DFT results

PBEsol+DMFT predicts that Cd6Co (space group R-3) has a calculated band gap of 0.00 eV.
When SrTa2O6 (orthorhombic, Pnma) is measured, the band gap is 4.4 eV. DFT-HSE06 predicts that SrTa$_{2}$O$_{6}$ (strontium tantalum oxide) (space group P4/mmm, No. 123) has a calculated smallest direct gap of 4.182 eV, a shear modulus (Hill average) of 104.4 GPa, a Young's modulus (Hill average) of 270.8 GPa, an elastic constant C11 of 469.8 GPa, an elastic constant C12 of 69.08 GPa and an elastic constant C13 of 119.9 GPa.